Hf<sub>2</sub>MoWO<sub>10</sub> in #6, (001) biaxial strain, ε = +0.5% by r²SCAN → volume 12.9 Å³/atom
KBaAs in #189 by HSE06 → theoretical band gap 1.19 eV
Ti2GaN in P63/mmc, +2.25% uniaxial strain along [0001] by r²SCAN+D3(BJ) → volume 12.8 Å³/atom
Ni<sub>8</sub>AgAu in #10 by SevenNet-0 (machine-learned potential) (remark: without LO-TO splitting) → highest zone-center phonon frequency 305 cm-1